Simulation summary

r2SCAN run on ScGeBiTe4, two-dimensional structure, isotropic in-plane strain of +0.75% finished: me* = 0.51 m₀
HSE06 run on LiFeC2O6 [R-3] (remark: not the ground state; doubtful) finished: me* = 2.27 m₀